{"formula": "Pt2Ge (platinum germanide)", "sg": "I4/mmm", "case": "point defect Sb_{Ge}, substitution level 1/8", "xc": "DFT-HSE06", "D(E) averaged from about 0.4 eV below to about 0.4 eV above EF [states/eV per atom]": 0.225}
{"formula": "LaCoGeN", "sg": "P4/nmm", "xc": "HSEsol", "D(E) averaged from about 0.4 eV below to about 0.4 eV above EF [states/eV per atom]": 0.300}
{"formula": "GdScSi", "sg": "I4/mmm", "xc": "DFT-HSE06", "magnetic moment [μB per atom]": 2.65}
{"formula": "MgPt2Al intermetallic", "sg": "P4/mmm", "case": "(110) facet, film thickness 10.2 Å", "xc": "r²SCAN+SOC", "remark": "doubtful: it includes the strain energy of another functional's geometry", "surface energy [J m-2]": 1.58}
{"formula": "Cd4SeTe3", "sg": "Cm", "xc": "Stillinger-Weber (force field)", "V/N [Å^3/atom]": 32.3}
{"formula": "K3NaFe2O8 (potassium sodium iron oxide)", "sg": "P-3m1", "case": "point defect Mn_{Fe}, substitution level 1/4", "xc": "PBEsol+U", "total spin moment per cell [μB]": 7, "maximum spin magnetic moment on a single atom [μB]": 1.648}
{"formula": "ZrGe3 (zirconium germanide)", "sg": "Cmcm", "case": "(001) facet, film thickness 7.6 Å", "xc": "HLE16", "work function φ [eV]": 4.95}
{"formula": "Al2PbBr6 (aluminum lead bromide)", "sg": "R3", "xc": "rev-vdW-DF2", "bulk modulus [GPa]": 10}
{"formula": "Sc3SiN", "sg": "P4/mbm", "case": "(100) surface, 12.1 Å film", "xc": "BEEF-vdW", "remark": "doubtful: it includes the strain energy of another functional's geometry", "surface energy [J m-2]": 1.39}
{"formula": "PdTe4 (palladium telluride)", "sg": "Pmna", "case": "point defect Se_{Te} (4-fold site), substitution level 1/32", "xc": "rMS-RPBEl", "D(E) averaged from about 0.4 eV below to about 0.4 eV above EF [states/eV per atom]": 0.485}
{"formula": "TiSnS3Se", "sg": "Cm", "case": "sheet, 2 layers", "xc": "DFT (LDA)", "remark": "doubtful", "work function φ [eV]": 6.47}
{"formula": "Rb2WClI3Br2", "sg": "Cm", "xc": "PET-MAD-S 1.6 (machine-learned potential)", "Hill-averaged shear modulus GH [GPa]": 6.62, "VRH-averaged elastic modulus E [GPa]": 16.77, "maximum zone-centre vibrational frequency of the computational cell [cm^-1]": 305.9, "Poisson's ratio from the Hill-averaged bulk and shear moduli": 0.266, "longitudinal sound velocity vl (polycrystalline) [km/s]": 2.084, "polycrystalline transverse sound velocity [km/s]": 1.178}